| Formula | Space group | Theory | Remark | Excess enthalpy over a mechanical mixture of Immm Mg$_{4}$CdO$_{5}$ and Immm Ca$_{4}$CdO$_{5}$ [meV/atom] |
|---|---|---|---|---|
| orthorhombic calcium magnesium cadmium oxide Ca$_{3}$MgCdO$_{5}$ | Imm2 | GGA-PBE | doubtful: it includes the strain energy of another functional's geometry | 38.62 |